## a bilayer of SnSSe (S-Sn-Se from the bottom) on ZrS2 in AbC BcA stacking, sites lettered from the bottom, anions in capitals, strained to a common lattice
HSE06-D3(BJ) on r²SCAN+rVV10 geometries results
remark: not checked against measurements; sensitive to the layer spacing, which this method didn't relax
E_rel (reference: AbC AbC stacking): 22.85 meV per unit cell